| compound | symmetry | case | functional | remark | result |
|---|---|---|---|---|---|
| SnCu2Ag2Ni8Sb3 | No. 139 | - | LDA | - | enthalpy of formation 0.0 eV per atom |
| Ti2Cl3Br3 | - | Ru substituting for Ti in a sheet, 1 in 8 | PBE | - | net μ_spin per cell 6 μ_B; maximum site-projected spin moment 0.774 μ_B |
| stishovite (SiO2) | P42/mnm | Ge substituting for Si, 1 in 8 | LDA | doubtful | ΔE_sub 3.5 eV |
| BaSrPI | R3m | (11-20) surface, 9.2 Å film | PBEsol | - | average nearest-neighbor distance 3.032 Å; slab thickness d between the centres of the outermost atoms 6.840 Å; shortest nearest-neighbor distance 2.891 Å |